{"formula": "TiPdSi2 (titanium palladium silicide)", "sg": "P21/m, No. 11", "case": "(010) slab, 3.5 Å film", "xc": "GGA-PBE", "mean distance to the nearest neighbour [Å]": 2.458, "distance between the film's outermost nuclei [Å]": 2.184, "shortest distance between two atoms [Å]": 2.323}
{"formula": "GeSb2Se4", "sg": "R3m", "case": "sheet, 1 layer", "xc": "LDA", "remark": "doubtful: the gap is so narrow that the bands may be crossed or inverted", "calculated band gap [eV]": 0.03}
{"formula": "hexagonal LiZnSb", "sg": "P63mc, No. 186", "case": "(10-10) slab, 11.6 Å film", "xc": "PET-MAD-S 1.6+D3(BJ) (machine-learned potential)", "surface energy [J/m²]": 1.19}
{"formula": "HfPtSSe3", "sg": "Cm, No. 8", "case": "atomically thin sheet, 2 layers", "xc": "r²SCAN", "calculated band gap [eV]": 0.72}